Ba23Sr6BeO30 (space group P1) | PBE0 | E_form -2.60 eV/atom
monoclinic WHf2Sc6C8 (space group Cm, monoclinic) | r2SCAN | V/N 13.3 A^3/atom
hexagonal Fe3Ta4 (space group P6/mmm, hexagonal), (10-12) facet | r2SCAN | work function φ 4.20 eV
tetragonal HgTi (space group P4/nmm, tetragonal) | r2SCAN | E_form -0.09 eV/atom